DFT-r2SCAN predicts that AlB4P4N (space group No. 160) has a formation energy per atom of -0.64 eV/atom. DFT-PBEsol predicts that YNi2CuZn2 (space group Cmmm) has a formation energy per atom of -0.37 eV/atom. DFT-r2SCAN gives RuOsBe2Ge2 (space group No. 99) a formation energy per atom of -0.26 eV/atom. HSE06+D3 predicts that Al2AsP (space group No. 122) has a formation energy per atom of -0.61 eV/atom. r2SCAN+U predicts that Cs2Mg3W4O16 (space group No. 122) has a formation energy per atom of -2.45 eV/atom. DFT-HSE06 predicts that PdGe2O6 (space group No. 136) has a formation energy per atom of -1.21 eV/atom. DFT-r2SCAN predicts that alpha-AgGaO2 (space group R-3m) has a formation energy per atom of -1.42 eV/atom. r2SCAN+rVV10 predicts that RuGa4 (space group No. 229) has a formation energy per atom of -0.17 eV/atom. Experiment gives KrF2 (solid) a formation enthalpy of 18.8 kJ/mol (298 K). PBE0 predicts that KrF2 (space group No. 139) has a formation energy per atom of 0.05 eV/atom. DFT-r2SCAN predicts that Na7LuSeS (space group No. 166) has a formation energy per atom of -0.79 eV/atom. DFT-r2SCAN predicts that WMo2Tc3Al (space group No. 123) has a formation energy per atom of -0.20 eV/atom. vdW-DF-cx predicts that Hg4Zn (space group No. 139) has a formation energy per atom of 0.07 eV/atom.